HISS+SOC gives Pt$_{2}$SnHfS$_{8}$ [P2/m, No. 10] a calculated smallest direct gap of 1.792 eV.

DFT (r2SCAN) gives Rh$_{2}$TaMg [P4/mmm, No. 123] (remark: doubtful: it relaxed to a cell whose proportions differ from the given one's by over 8%) a density of states within about 0.2 eV of the Fermi level of 0.739 states/eV per atom and a mean Fermi velocity of 3.474 10⁵ m/s.